Compound, Case, Theory, Remark, Surface energy (mean of both faces) [J/m^2], ΔE vs. bulk WZ (P63mc) [meV per cation], Energy of the crystal that it was cut from relative to the bulk wurtzite (P63mc) phase [meV per cation], abs(E_vac(top face) − E_vac(bottom face)) [eV]
"freestanding (110)-oriented film of rocksalt AlN (Fm-3m, 9 cation layers thick)", zero adsorbate coverage, r²SCAN+rVV10, not checked against measurements, 3.8, 897.6, 289.1, 0.02